| Compound | Method | Remark | Result |
|---|---|---|---|
| melt-quenched amorphous C:H (30 at.% H, 1.951 g/cc) | r2SCAN+rVV10 | a learned potential made the glass | modulus of elasticity in tension 159 GPa; mean coordination number 3.25; average bond distance 1.449 Å; ΔE_form 0.262 eV atom⁻¹; P 4.8 GPa |
| melt-quenched amorphous germanium-silicon-sulfur (22 at.% Ge, 44 at.% Si and 34 at.% S) | r2SCAN with HSE06's shift | a learned potential made the glass | index of refraction at 1550 nm 3.116 |
| amorphous Sb47Ge20Se33 | r2SCAN with HSE06's shift | a learned potential made the glass | index of refraction at 1550 nm 4.776 |
| amorphous Ba40Zr34Si26 oxide | r2SCAN+rVV10 | a learned potential made the glass | density 4.759 g/cm3; modulus of elasticity in tension 72.0 GPa; average cation CN 6.09; average bond distance 2.361 Å; ΔE_form -3.38 eV atom⁻¹ |
| amorphous Ge34Te66 | r2SCAN with HSE06's shift | a learned potential made the glass | index of refraction at 1550 nm 4.679 |
| amorphous La53Al41Zr6 oxide | DFT (r2SCAN) | a learned potential made the glass | low-frequency dielectric constant 20.7 |
| amorphous Hf72Ti20Zr8 oxide | r2SCAN+rVV10 | a learned potential made the glass | density 8.316 g/cm3; modulus of elasticity in tension 151 GPa; average cation CN 6.39; average bond distance 2.083 Å; ΔE_form -3.65 eV atom⁻¹ |
| melt-quenched amorphous germanium-arsenic-tellurium (46 at.% Ge, 11 at.% As and 43 at.% Te) | r2SCAN+rVV10 | a learned potential made the glass | density 5.455 g/cm3; modulus of elasticity in tension 31.8 GPa; mean coordination number 3.05; average bond distance 2.660 Å; ΔE_form 0.0779 eV atom⁻¹ |
| melt-quenched amorphous Si15.2Al11.8Hf11O45.9N16.1 | r2SCAN with HSE06's shift | a learned potential made the glass | computed Tauc band gap 4.49 eV; index of refraction at 633 nm 1.851 |
| melt-quenched amorphous Si-Y-P-O (cation ratio Si:Y:P = 66:23:11) | r2SCAN with HSE06's shift | a learned potential made the glass | computed Tauc band gap 6.77 eV; index of refraction at 633 nm 1.586 |
| amorphous Ge33Te40Se27 | r2SCAN with HSE06's shift | a learned potential made the glass | index of refraction at 1550 nm 3.547 |
| melt-quenched amorphous IZO (Zn:In = 72:28) | r2SCAN with HSE06's shift | a learned potential made the glass | index of refraction at 633 nm 2.167 |
| melt-quenched amorphous IWO (In:W = 89:11) | DFT (r2SCAN) | a learned potential made the glass | low-frequency dielectric constant 16.6 |
| melt-quenched amorphous Si-B-Mg-Al-O (cation ratio Si:B:Mg:Al = 65:17:12:6) | r2SCAN+rVV10 | a learned potential made the glass | density 2.351 g/cm3; modulus of elasticity in tension 61.6 GPa; average cation CN 3.91; average bond distance 1.656 Å; ΔE_form -2.89 eV atom⁻¹ |
| melt-quenched amorphous Zr-Al-Hf-Y-O (cation ratio Zr:Al:Hf:Y = 56:17:17:10) | r2SCAN+rVV10 | a learned potential made the glass | density 5.886 g/cm3; modulus of elasticity in tension 140 GPa; average cation CN 6.17; average bond distance 2.104 Å; ΔE_form -3.63 eV atom⁻¹ |
| melt-quenched amorphous germanium-silicon-selenium (30 at.% Ge, 28 at.% Si and 42 at.% Se) | r2SCAN with HSE06's shift | a learned potential made the glass; this method failed a lab check: Tauc gap, between like materials | computed Tauc band gap 1.08 eV |
| a-Fe7NiP2 | DFT (r2SCAN) | a learned potential made the glass | density 7.236 g/cm3; mean coordination number 12.2; average bond distance 2.557 Å; ΔE_form -0.122 eV atom⁻¹ |
| amorphous cobalt-boron-phosphorus (75 at.% Co, 13 at.% B and 12 at.% P) | DFT (r2SCAN) | a learned potential made the glass | density 8.054 g/cm3; mean coordination number 11.9; average bond distance 2.424 Å; ΔE_form -0.0562 eV atom⁻¹ |
| amorphous Al52Hf33Zr15 oxide | DFT (r2SCAN) | a learned potential made the glass | low-frequency dielectric constant 14.6 |
| melt-quenched amorphous La-Nb-Ti-O (cation ratio La:Nb:Ti = 47:33:20) | r2SCAN with HSE06's shift | a learned potential made the glass | computed Tauc band gap 4.56 eV; index of refraction at 633 nm 2.129 |
| amorphous As48Ag5Se47 | DFT (r2SCAN) | a learned potential made the glass | low-frequency dielectric constant 15.1 |
| amorphous Si93Ti7 oxynitride with 23% N | hybrid DFT (HSE06) | a learned potential made the glass | computed Eg (with band tails) 3.22 eV |
| melt-quenched amorphous Ta/Si-doped HfO2 (19 cation % Ta and 5 cation % Si) | r2SCAN+rVV10 | a learned potential made the glass | density 8.738 g/cm3; modulus of elasticity in tension 125 GPa; average cation CN 6.10; average bond distance 2.059 Å; ΔE_form -3.53 eV atom⁻¹ |
| amorphous La51Zr42Ge7 oxide | r2SCAN+rVV10 | a learned potential made the glass | density 5.779 g/cm3; modulus of elasticity in tension 95.8 GPa; average cation CN 6.41; average bond distance 2.310 Å; ΔE_form -3.58 eV atom⁻¹ |